Q: What does vdW-DF-C09 give for ZrIrCuIn (F-43m)?
A: The B0 is 173 GPa.

Q: What does DFT-PBEsol give for Co₂LiSi (Fm-3m) (using the Co₂FeSi cell parameters)?
A: The B0 is 132 GPa.

Q: What does DFT-PBEsol give for LuAg5 (C2/m)?
A: The B0 is 104 GPa.

Q: What does DFT-PBEsol give for NaCl-type zirconium monosulfide?
A: The B0 is 149 GPa.

Q: What does PET-OMat-S (machine-learned potential) give for Ni₇Pb (Fm-3m)?
A: The B0 is 167 GPa.

Task: estimate the PBEsol+D3(BJ) result for MgLi₂PbS₄ (I-42m).
Answer: B0 41 GPa

Task: estimate the MACE-MPA-0 (machine-learned potential) result for Ca₄Au₂O (P2₁/m).
Answer: B0 34 GPa

Q: What does DFT-r2SCAN give for CsRbBr₂F₄ (R-3m)?
A: The B0 is 21 GPa.

Q: What does DFT-PBEsol give for Y₂ZrCu₆ (P6/mmm)?
A: The B0 is 101 GPa.

Task: estimate the PET-MAD-S 1.6 (machine-learned potential) result for SrMg₂Au₂Si₂ (R-3m).
Answer: B0 70 GPa

Q: What does DFT-PBEsol give for Y₃ScO₆ (R-3)?
A: The B0 is 155 GPa.

In the lab, NiTe (P63/mmc) shows a bulk modulus of 103 GPa.
Q: What does DFT-r2SCAN give for NiTe (nickel monotelluride) (I4/m)?
A: The B0 is 82 GPa.

Q: What does EAM (force field) give for AlPt2Cu5 (C2/m)?
A: The B0 is 136 GPa.

Task: estimate the EAM (force field) result for Ti₂Pt₃ (Cmcm).
Answer: B0 190 GPa

Q: What does DFT-PBEsol give for NbTaGe (I4/mmm)?
A: The B0 is 188 GPa.

Task: estimate the DFT-PBEsol result for WRu₂Zn (Fm-3m).
Answer: B0 285 GPa

Q: What does DFT-HSE06 give for Mg₅RhCu (P4/mmm) (using the Mg₅RhAg cell parameters)?
A: The B0 is 49 GPa.

Task: estimate the DFT-r2SCAN result for Mn₂Fe₃Ni₅ (P4/mmm) (remark: doubtful: it relaxed to a cell whose proportions differ from the given one's by over 8%).
Answer: B0 173 GPa

Q: What does rVV10 give for SbBSe (R-3m)?
A: The B0 is 50 GPa.

Task: estimate the PET-OMat-S (machine-learned potential) result for HfRhCuZn (I-4m2).
Answer: B0 151 GPa

Task: estimate the SevenNet-l3i5 (machine-learned potential) result for Zr3Fe2Ni (I4/mmm).
Answer: B0 152 GPa

Task: estimate the Stillinger-Weber (force field) result for Zn5HgS6 (P1) (remark: doubtful: it relaxed to a cell whose proportions differ from the given one's by over 8%).
Answer: B0 145 GPa

Q: What does PET-MAD-S 1.6 (machine-learned potential) give for La3AsS (P21/m)?
A: The B0 is 57 GPa.

Task: estimate the SevenNet-l3i5 (machine-learned potential) result for Ag₂Se (disilver selenide) (Cmcm) (remark: doubtful: it relaxed to a cell whose proportions differ from the given one's by over 8%).
Answer: B0 23 GPa

Q: What does PET-OMat-S (machine-learned potential) give for YNi₂Pb (P6₃/mmc)?
A: The B0 is 99 GPa.

Q: What does DFT-PBEsol give for BaTaNO₂ (P4/mmm)?
A: The B0 is 204 GPa.

Q: What does PET-OMat-S (machine-learned potential) give for PuPd₃C (Pm-3m)?
A: The B0 is 154 GPa.

Task: estimate the DFT-PBEsol result for Pt₃Ag₅ (R-3m).
Answer: B0 176 GPa

Q: What does PET-OMat-S (machine-learned potential) give for TiMn₄In (F-43m)?
A: The B0 is 148 GPa.

Q: What does SevenNet-0 (machine-learned potential) give for KUF6 (R-3)?
A: The B0 is 14 GPa.

Task: estimate the MACE-MPA-0 (machine-learned potential) result for BaGe₃O₄ (P-62c).
Answer: B0 28 GPa

Q: What does PET-MAD-S 1.6 (machine-learned potential) give for ZrWTi₃C₅ (R3m)?
A: The B0 is 238 GPa.